Fe7Ti4O18 in P3 / r²SCAN+U (remark: the magnetic order is undecided) / net magnetic moment μ 0.1 μB/atom
C3S2 in Cmce / HSE06 / theoretical smallest direct gap 2.55 eV
Cr3SnS8 in R-3m / r²SCAN (remark: the magnetic order is undecided) / maximum local magnetic moment 2.49 μB / saturation magnetization 0.31 T / magnitude of the spin polarisation P at the Fermi energy 71 % / energy gain of the FM state over the most stable alternative spin configuration 1 meV per magnetic atom
Be₃Te₈SeO₁₆F₁₂ in Pm / vdW-DF-cx / volumetric mass density 4.66 g/cc / energy above the convex hull of competing phases 25 meV/atom
TcClF₃ in I4mm / r²SCAN+rVV10 / net magnetic moment μ 0.0 μB/atom
SrCaGe in Pnma / HSE06 / theoretical energy band gap 0.9 eV
Fe₈Rh₇Ag in Pm3̄m, double counting: fixed, bands: r2scan, kelvin: 600 / r²SCAN+DMFT at 600 K with a fixed double counting / proportion of states on the magnetic ions at the poorer edge of the DMFT band gap, defined as 0 if the gap is absent or set by a broad band 0.00 % / site-averaged persistent magnetic moment μ_Fe in DMFT 2.78 μB
CdAl₂SnAs₄ in I4̄2m / r²SCAN+rVV10 / atomic volume 25 A^3/atom